Compound  Symmetry  Case  Theory  Remark  Result
low-density a-InGaZnO4 (ρ = 4.75 g/cm³)  -  In atom (with a share of the trapped electrons; neighbours O at 2.27, 2.27, 2.29 and 2.40 Å; nearest metal Zn at 2.68 Å; 1.6 Å from the defect) at an O vacancy (charge 0; the missing O was bonded to 1 In and 3 Zn; nearest metals Zn at 1.6 Å, In at 1.6 Å, Zn at 2.3 Å, Zn at 3.0 Å and Zn at 3.1 Å)  DFT (r2SCAN)  not checked against measurements; a learned potential made the glass; includes a lasting rearrangement of the glass; with the core hole its sign may differ  initial-state In 1s core-level binding energy shift relative to the In average in the defect-free film 0.44 eV; ΔEB(In 1s, initial state) with respect to the same site in the defect-free cell 0.15 eV
rupture of the Si–N linkage upon HF2⁻ attack on Si(NH2)F2–NH2 (a molecular model of silicon nitride) in aqueous media  -  3 extra explicit H2O, [etchant] = 1 M, associative pathway  LC-ωPBE-D3(BJ)/SMD//B3LYP-D4  this method missed its lab check  Gibbs free energy of the third intermediate (adduct) relative to the separated reactants at 25 °C -48.2 kJ mol⁻¹; ΔG_TS4 relative to the sum of the isolated reactants (Si-N scission, T = 25 °C) -14.8 kJ mol⁻¹; G(product complex) − G(separated reactants) at 25 °C -95.8 kJ mol⁻¹
boron outdiffusion at the platinum (111) surface  -  2.1 B atoms/nm², from the lowest-energy site at a depth of 2.15–4.3 Å to the lowest-energy site within 2.15 Å below the surface  rev-vdW-DF2  not checked against measurements  overall classical barrier height (ZPE excluded) 1.34 eV; zero-point vibrational energy (ZPVE) correction to the barrier height -0.01 eV; preexponential factor A at 300 °C 7.2e+12 s⁻¹
GaN (gallium nitride)  -  Re incorporated on the Ga sublattice, N↑ − N↓ equivalent to 2 μB at q = +2 and 1 μB at q = +1  DD-r2SCAN + one-dimensional multiphonon theory with HSE06 coupling  from an extrapolated curve; other routes probably dominate; depends on where the coupling is taken; such values missed their lab check badly, and real capture can be far faster  electron-capture cross section of the +2 charge state at room temperature, direct multiphonon process 4.8e-18 cm²
gaseous IrBr3  -  name: iridium tribromide  binary-encounter-Bethe (BEB) theory on Hartree-Fock orbitals with an ωB97M-V threshold  not checked against measurements; Hartree-Fock's electronic state may differ from DFT's  total ionisation cross section σ_ion for 70 eV electrons 15.8 Å²; total ionisation cross section σ_ion for 100 eV electrons 15.1 Å²; total ionisation cross section σ_ion for 200 eV electrons 11.7 Å²; total ionisation cross section σ_ion for 500 eV electrons 6.76 Å²; total ionisation cross section σ_ion for 1000 eV electrons 4.07 Å²
bare ruthenium(0001)  -  reaction Ta(NMe2)5 → Ta(NMe2)4* + NMe2* (Ta(NMe2)5 = pentakis(dimethylamido)tantalum) at a full inhibitor layer of (dimethylamino)trimethylsilane (bound by SiMe3(NMe2) → SiC5H14N* + ½ H2; 1.9 per nm²), 1.57 nm² periodic slab, gas held at 10 Pa  transition-state theory on r2SCAN+rVV10  not checked against measurements; a product has no bond to the surface, and might desorb; the inhibitors move aside, over an unknown barrier; the product can fall back, so it assumes a further step that takes 1 s; with estimated vibrations  log10(r_net / s⁻¹) per site at 150 °C, competing reactions neglected -28.8; log10(r_net / s⁻¹) per site at 250 °C, competing reactions neglected -24.6; log10(r_net / s⁻¹) per site at 350 °C, competing reactions neglected -22.3
amorphous Al2O3 with 7.2 OH per nm²  -  MoO2Cl2 adsorbed on a full inhibitor layer of pyridine (bound by pyridine → pyridine*; 0.9 per nm²), 1.11 nm² cell  ωB97M-V//r2SCAN+rVV10  not checked against measurements; one patch of a glass that a learned potential made; the slab has a lower form  adsorption energy of the intact molecule, negative when bound -1.83 eV
SiH3N(CH3)2 adsorbed at the Ni-terminated (100) face of δ-Ni2Si, with axes b < a < c  -  -  RPBE//rev-vdW-DF2  the same calculation in rev-vdW-DF2 missed its lab check on binding energies; some starts fell apart, so it may be short-lived  adsorption Gibbs free energy ΔG_ads(T, p) at T = 200 °C and p = 10 Pa, harmonic approximation 0.30 eV; adsorption Gibbs free energy ΔG_ads(T, p) at T = 300 °C and p = 10 Pa, harmonic approximation 0.60 eV; adsorption Gibbs free energy ΔG_ads(T, p) at T = 400 °C and p = 10 Pa, harmonic approximation 0.90 eV
Al (aluminum)  Fm-3m, cubic  N-O interstitial pair, 108-site supercell, N–O distance 3.24 Å, no shared host neighbors, N coordinated by 4 Al and O by 4 Al  DFT (r2SCAN)  not checked against measurements; the interaction reaches far, so further shells and periodic images may matter  binding energy (positive for attraction) 0.100 eV
H-covered Si(110) with one adatom bound to each topmost Si  -  etch step (*Si)(*SiH)2SiH + HF(g) → (*Si)(*SiH)2SiF + H2(g) (HF replacing H), cell area 1.25 nm²  r2SCAN+rVV10  -  length of the new silicon–fluorine bond in the reaction product 1.62 Å
gas-phase reaction TaF4Br → TaF4 + Br  -  -  ωB97M-V//PBE0-D3(BJ)  -  bond dissociation enthalpy (BDE) at 298 K 330.2 kJ mol⁻¹; ΔG_rxn at 298 K and 1 bar 290 kJ mol⁻¹; ΔG_rxn at 500 K and 1 bar 262 kJ mol⁻¹; ΔG_rxn at 700 K and 1 bar 234 kJ mol⁻¹
bare Cu(111)  -  surface Cu atom (bonded to 9 Cu, and to O of the adsorbate; 0.1 Å above the adsorbate-free surface's top heavy atom) beside intact adsorbed EtOH, coverage 1.14 per nm²  r2SCAN+rVV10  -  shortest Cu-Cu bond distance 2.54 Å; maximum bond distance r_max(Cu–Cu) 2.56 Å; d(Cu–O_ads) 2.15 Å